First-principles data

Mg substituting for Rh at the Σ3 (111)[1-10] symmetric tilt grain boundary in RhAl with the CsCl structure, one solute atom per 0.61 nm² / PBEsol (remark: not checked against measurements; the solute relaxes over 1 Å off that site) / minimum segregation energy over all sites, relative to a substitutional site in bulk RhAl (negative if bound): -1.46 eV